Calculated properties

Within r²SCAN+rVV10, the reaction [C4H9S]* + MoCl5 → Cl* + [C4H9S]MoCl4 at a full inhibitor layer of butanethiol (bound by BuSH → C4H9S* + H*; 0.7 per nm²) on amorphous SiO₂ after drying, with exposed, strained Si and a free OH coverage of 1.4 per nm² (slab cell with a surface area of 1.45 nm²) (remark: not checked against measurements; one patch of a glass that a learned potential made; the slab has a lower form) is found to have a reaction energy (from the separated reactants to the adsorbed products) of -1.03 eV and a reaction energy (from the separated reactants to the separated products) of -0.37 eV.
Within r²SCAN on r²SCAN+rVV10 geometries, reacted SOCl2 (split into S (on Mo), O (on Mo) and 2 × Cl (on Mo)) on Mo(110) (clean surface) (θ = 0.89 nm⁻²) (remark: other products may be lower) is found to have a work function with the adsorbate of 4.63 eV.
A surface F atom (bonded to Al; 0.1 Å below the adsorbate-free surface's top heavy atom) beside intact adsorbed TiCl4 on amorphous Al₂O₃ surface at a coverage of 7.2 F atoms per nm² (θ = 0.90 nm⁻²) was studied in HSE06 ΔSCF on r²SCAN+rVV10 geometries (remark: its lab check passed, but had no case like this; one small patch, and a learned potential made the glass; the surface is metastable, as it has a lower form; partly dissociated, with a bond stretched by over 18%; a bond of the surface opens), where its core-level F 1s binding energy (from the vacuum level of the adsorbate-free surface, calibrated to one measured line) equals 691.51 eV.
interstitial H near the interface of SiO2 on Si(111) (0.1 Å into the amorphous SiO2 from interface 2, bonded to 2 Si at charge +1, bonded to 1 Si at charge -1) was studied in HSE06 hybrid DFT (remark: one site in one model), where its net spin moment (charge state -1) equals 0.00 μB, its length of the H atom's shortest bond, to Si (charge state -1) equals 1.527 Å and its intrinsic atomic orbital (IAO) charge of the H atom (charge state -1) equals -0.19 e.
The etch step F2(g) → F (on a further H) + F (on a further Si), with the surface's Si-H parted, which frees HF (the first reaction of F2 near the Si-Si back bond of (*Si)SiF3) on Si(111):H with one H per top Si (A = 1.15 nm² per surface cell) was studied in r²SCAN+rVV10, where its zero-point correction to the reaction energy (from the separated reactants to the product) equals 0.06 eV.
Vacancy-assisted diffusion of substitutional Ga on Zn sites in wurtzite ZnO (path: the lowest for long-range travel within one plane, charge -1) was studied in DFT (PBEsol) (remark: a rival form or path lies close; not checked against measurements), where its migration volume (positive if pressure raises the barrier) equals -5.7 Å³, its slope of the migration barrier with tensile biaxial strain in the (001) plane equals 95 meV/%, its slope of the migration barrier with tensile strain under uniaxial stress along [100] (minimum over orientations) equals -8 meV/% and its slope of the migration barrier with tensile strain under uniaxial stress along [100] (maximum over orientations) equals 83 meV/%.
Within ωB97M-V//ωB97X-D3(BJ), the gas-phase dissociative electron attachment e⁻ + AlH2(SiMe3) → AlH(SiMe3) + H⁻ (remark: not checked against measurements) is found to have a thermochemical threshold energy at 0 K of 2.76 eV.
Within RPBE on r²SCAN geometries, Si migration by the vacancy mechanism in TiN (Fm-3m) (on Ti's site, paired with a vacancy of Ti, rich limits set by the pure elements or spontaneous vacancies, ignoring other compounds) (remark: the same calculation in r2SCAN missed its lab check; diffusion in real samples may be far faster) is found to have an activation energy of diffusion with equilibrium vacancies (Ti-rich) of 4.76 eV and an activation energy of diffusion with equilibrium vacancies (N-rich) of 2.99 eV.
the Σ55 (9-52)[11-2] symmetric tilt grain boundary in fcc Cu was studied in RPBE (remark: the same calculation in r2SCAN missed its lab check; may depend on the cell's size), where its grain boundary energy equals 0.704 J/m².
Within PW6B95-D3(BJ)//ωB97X-D3(BJ), the gas-phase protolysis MoO2Br2 + (CH3)3CNH2 → MoO2((CH3)3CNH)Br + HBr (remark: the same calculation in ωB97M-V missed its lab check on transition metals' reaction enthalpies) is found to have a reaction enthalpy at 298 K of 20.8 kJ/mol.
F incorporated on the O sublattice in ferroelectric orthorhombic HfO₂ (charge 0, spin 1/2, on the O site with 3 Hf at a mean 2.10 Å, about C1 symmetry, nucleus: Hf with 7 O at 2.07 to 2.19 Å, 3.3 Å from the atom with the most spin) was studied in DD-PBE0 on HSE06 geometries (remark: hardly checked against measurements for such a metal; this charge is never the stable one; the electron may be partly the host's own; the orbital term is left out, and may be large; the isotropic part lacks core polarization), where its isotropic ¹⁷⁷Hf hyperfine coupling a equals -9.65 MHz and its axial ¹⁷⁷Hf hyperfine coupling b (A∥ = a + 2b) equals 2.26 MHz.
Within PBEsol + defect scattering theory, off-center N on Ni's site in NiSi2 (Fm-3m) (remark: not checked against measurements; the real crystal may never be dilute in its defects) is found to have a residual resistivity in the dilute limit of 32.6 μΩ cm per at.%.
a single Ru adatom on a pseudomorphic Pd overlayer two atomic layers thick on Ru(0001) was studied in transition-state theory on r²SCAN+rVV10 (remark: not checked against measurements; the added element's arrangement is assumed; only a scale, as the barrier is under 3 kT), where its rate per path of hopping in the easiest direction (100 °C) equals 1.6e+11 s⁻¹, its rate per path of hopping in the easiest direction (250 °C) equals 3.4e+11 s⁻¹ and its rate per path of hopping in the easiest direction (400 °C) equals 5.1e+11 s⁻¹.
Within r2SCAN meta-GGA, a Ga atom (with a share of the trapped electrons; neighbours O at 1.90, 1.95 and 1.95 Å; nearest metal In at 2.92 Å; 1.5 Å from the defect) at an O vacancy (charge 0; the missing O was bonded to 1 In, 1 Ga and 2 Zn; nearest metals Ga at 1.5 Å, In at 1.9 Å, Zn at 2.2 Å, Zn at 2.5 Å and In at 3.5 Å) in a-InGaZnO₄ (cooling rate 270 K/ps) (remark: a learned potential made the glass) is found to have a gain of s electrons in the atom's sphere (relative to the same atom without the defect) of 0.10.
CH₃C(CH₂)OH adsorbed on the Ni/Si termination of NiSi(111) was studied in rev-vdW-DF2, where its shortest bond from adsorbate C to surface Si equals 1.93 Å, its shortest bond from adsorbate O to surface Si equals 1.94 Å, its longest C-C bond length within the adsorbate equals 1.53 Å and its C-O bond length within the adsorbate equals 1.53 Å.
Within r²SCAN+rVV10//rev-vdW-DF2, N₂H₄/Rh(111) (remark: the same calculation in rev-vdW-DF2 missed its lab check on binding energies; the slab's lower magnetic state isn't used) is found to have a harmonic free energy of adsorption at 10 Pa (200 °C) of -0.48 eV, a harmonic free energy of adsorption at 10 Pa (300 °C) of -0.23 eV and a harmonic free energy of adsorption at 10 Pa (400 °C) of 0.02 eV.
Diffusion of interstitial Co in Ti₂AlN (titanium aluminum nitride) (P6₃/mmc) was studied in r2SCAN meta-GGA, where its magnetic moment of Co (at the transition state) equals 0.69 μB, its relaxation volume (at the transition state) equals 8.5 Å³, its shortest Co-Al distance (at the transition state) equals 2.16 Å and its shortest Co-Ti distance (at the transition state) equals 2.42 Å.
Within PBE0-D3(BJ)/SMD//B3LYP-D4, the aqueous cleavage of the As-O bond of As(OH)2-OAs(OH)2 (a cluster model of the native oxide of a III-V compound of As) by HF2⁻ (microsolvated by 3 additional H2O, c(etchant) = 1 mol/L, direct path without an adduct) (remark: this method missed its lab check; the change with temperature is unreliable) is found to have a log10 of the Eyring rate per bond in s⁻¹ (80 °C, 1 mol/L of etchant) of 2.6.
Within ωB97X-D3(BJ), gaseous GaMe3(PH3)⁺ (doublet, cation of: trimethyl(phosphine)gallium) is found to have a highest Hirshfeld spin population on one methyl ligand of 0.76 and a Hirshfeld spin population on the phosphine ligand of 0.01.
Within r2SCAN meta-GGA, MgIn3 (Pm-3m) (remark: not checked against measurements) is found to have a product ρλ of resistivity and mean free path (constant mean free path) of 9.69 ×10⁻¹⁶ Ω m².
the CH₃NH₂* → CH₃* + NH₂* step on the Ni-terminated (100) facet of δ-Ni₂Si, indexed with b < a < c was studied in harmonic transition-state theory on RPBE//rev-vdW-DF2, where its log10 of the forward rate constant in s⁻¹ (200 °C) equals -7.4, its log10 of the forward rate constant in s⁻¹ (300 °C) equals -3.8, its log10 of the forward rate constant in s⁻¹ (400 °C) equals -1.3, its log10 of the backward rate constant in s⁻¹ (300 °C, per site at unit coverages) equals -2.9 and its log10 of the reaction probability per collision from the gas (300 °C) equals -13.4.
Within r²SCAN+rVV10, a 4-atom molybdenum nucleus on the surface of monolayer WSe₂ (remark: this method missed its lab check; reactions weren't searched for, so a lower one may exist) is found to have an energy of a form that breaks surface bonds, relative to the lowest intact form of -3.56 eV.
L12 Al₃Sc (Pm3̄m) was studied in r²SCAN+rVV10//rev-vdW-DF2 (remark: not checked against measurements; counts from a magnetic state of an element, which rev-vdW-DF2 finds nonmagnetic), where its harmonic free energy of formation at 200 °C equals -0.467 eV/atom, its harmonic free energy of formation at 300 °C equals -0.461 eV/atom and its harmonic free energy of formation at 400 °C equals -0.455 eV/atom.
the gas-phase dissociation Si(NH2)(OMe) → Si(NH2) + OCH3 was studied in r²SCAN-D4//ωB97X-D3(BJ) (remark: not checked against measurements), where its bond dissociation energy at 0 K equals 4.33 eV.